crystal & symmetry & case & functional & remark & result \\
\hline
Al at the Σ9 (221)[1-10] symmetric tilt grain boundary in fcc Ir & - & one solute atom per 0.89 nm² & r²SCAN & only its sign was checked against measurements & Rice-Wang embrittlement energy per solute atom, signed negative for embrittlers and positive for cohesion enhancers, solute at its lowest-energy site on either fracture surface -0.64 eV; change in work of separation per unit area (solute at its most stable site on either fracture surface) -0.12 J/m^2 \\
amorphous InGaZnO4 of low density (4.75 g/cm³) & - & In atom (bonded to 5 O at 2.12 to 2.24 Å), defect-free, quenched sample 7 & r2SCAN with semicore states & such values missed their lab check, which had only other elements; a learned potential made the glass & C_Q (e²qQ/h) of ¹¹⁵In -169 MHz \\
tetragonal tantalum arsenide & I4$_{1}$md & freestanding [110]-oriented nanowire, 0.6 nm in diameter,, 8 atoms per repeat, as Ta4As4 & PBEsol on rescaled r2SCAN geometries & not checked against measurements; partly reconstructed from the ideal cut & energy per atom relative to the bulk crystal at 0 K 0.824 eV per atom; surface excess energy based on nominal area at 0 K 1.16 J/m^2 \\
methylated amorphous SiO2 (a model of SiOCH), with 2.8 Si-CH3 and 1.4 OH per nm² & - & reaction [C4H12NSi]* + Ru(cymene)(chd) → [C4H12NSi]Ru(cymene)* + chd (Ru(cymene)(chd) = (1,3-cyclohexadiene)(p-cymene)ruthenium) at a full inhibitor layer of bis(dimethylamino)dimethylsilane (bound by SiMe2(NMe2)2 + H* → SiC4H12N* + C2H7N; 0.7 per nm²), 1.45 nm² cell & r2SCAN+rVV10 & not checked against measurements; from a constrained structure, not a true saddle; one patch of a glass that a learned potential made; the products lie above the transition state; the slab may have a lower form; the top may be a constrained point on the way into the layer & ΔE‡ relative to the separated reactants 1.56 eV \\
In-Ga-O in the amorphous phase, cation composition In:Ga = 1:2 & - & - & r²SCAN & a learned potential made the glass & share of Ga atoms that are 4-coordinate 55 %; share of Ga atoms that are 5-coordinate 39 %; share of Ga atoms that are 6-coordinate 6 % \\
Mg-Zr co-doped wurtzite AlN with 8.33% Mg and 8.33% Zr on the cation sites & - & stress-free, one quasi-random Al40Mg4Zr4N48 cell & r²SCAN & the same calculation in r2SCAN+rVV10 missed its lab check & high-frequency dielectric constant perpendicular to the c axis 4.56; ε$_{∞}$,∥ 4.79 \\
asymmetric 33.6° grain boundary (-2 -13 5)/(-3 -3 2) (Σ33) in CsCl-type NiAl & - & - & r²SCAN & - & V$_{exc}$ per unit area 0.32 Å; minimum Al-Al distance 2.47 Å; min. Al-Ni interatomic distance, d$_{min}$ 2.33 Å; minimum Ni-Ni distance 2.37 Å \\
Al(C2H5)3 adsorbed on Al-terminated θ-CuAl2(001) precovered with 1.1 acac per nm² & - & 1.83 nm² cell, acac: acetylacetonate & r2SCAN+rVV10//rev-vdW-DF2 & the same calculation in rev-vdW-DF2 missed its lab check on clean surfaces; the surface itself rearranges; it may split as it lands; the clean surface's cell may differ in width & change in E$_{ads}$ with respect to the pristine surface (positive = less strongly bound) -0.24 eV \\
bare Mo(110) surface & - & ordered monolayer of the thiol C6H5F9S (R-SH → RS* + ½ H2, R = 1H,1H,2H,2H-perfluorohexyl), 2.86 molecules per nm², 1 per cell & r2SCAN+rVV10 on rev-vdW-DF2 geometries & not checked against measurements & per-molecule reaction energy ΔE$_{r}$ (from the uncoated surface and gaseous reactant, ΔE$_{r}$ < 0 favorable) -3.17 eV; substrate work function before coating 4.76 eV \\
M-phase (P21/c) ZrO$_{2}$ ($\bar{1}$01) film with 8 layers of metal ions and vacuum on both sides & - & with 1 × (O added as a peroxide) on each face per 35 Å² cell & one-shot HSE06 on r2SCAN+rVV10 orbitals and geometries & not checked against measurements; the k-mesh can miss a band edge & IE (higher-E$_{vac}$ face) 8.06 eV; depth of the valence band maximum below the lower of the two surface vacuum levels 6.93 eV; E$_{vac}$ − E$_{CBM}$ at the surface with the higher vacuum level 3.56 eV; depth of the conduction band minimum below the lower of the two surface vacuum levels 2.43 eV; calculated electronic band gap (counting any surface states) 4.50 eV \\
clean Ru(0001) surface & - & reaction HfI4 → HfI3* + I* at a full inhibitor layer of acetic acid (bound by AcOH → C2H3O2* + ½ H2; 7.6 per nm²), 1.57 nm² cell, gas at 10 Pa & transition-state theory on r2SCAN+rVV10 & not checked against measurements; from a constrained structure, not a true saddle; the inhibitors move aside, over an unknown barrier; the top may be a constrained point on the way into the layer; with estimated vibrations & lg(r$_{net}$ / s⁻¹) per site, competing pathways excluded, T = 150 °C -8.4; lg(r$_{net}$ / s⁻¹) per site, competing pathways excluded, T = 250 °C -7.0; lg(r$_{net}$ / s⁻¹) per site, competing pathways excluded, T = 350 °C -6.0 \\
regular Si-N bond near the interface of nitrided SiO2 on Si(001) & - & 1.5 Å into the amorphous SiO2 from interface 1, total charge 0, reaction: Si-N + HF → Si-F + H-N & HSE06 + transition-state theory with a kT/h prefactor & one path at one site in one model; may include a change elsewhere in the stack; more than one step, with one saddle converged; not checked against measurements & log10(k$_{f}$/s⁻¹) with zero-point energy correction at 125 °C 4.1; log10(k$_{f}$/s⁻¹) with zero-point energy correction at 400 °C 7.9; log10(k$_{rev}$/s⁻¹) with zero-point energy correction at 125 °C -3.9; log10(k$_{rev}$/s⁻¹) with zero-point energy correction at 400 °C 3.2 \\